{"compound": "ZnIn4As4S", "space_group": "R3m, rhombohedral", "method": "MS1", "remark": "doubtful: it includes the strain energy of another functional's geometry", "E_f [eV/atom]": -0.3}
{"compound": "InB3SbAs3", "space_group": "Pm", "method": "MACE-MPA-0 (machine-learned potential)", "G_VRH [GPa]": 31.51, "VRH Young's modulus [GPa]": 83.86, "Poisson's ratio (Hill)": 0.331, "empirically predicted hardness H_V [GPa]": 4.758, "longitudinal acoustic velocity (polycrystalline average) [km/s]": 4.723, "transverse acoustic velocity v_T in polycrystalline form [km/s]": 2.375}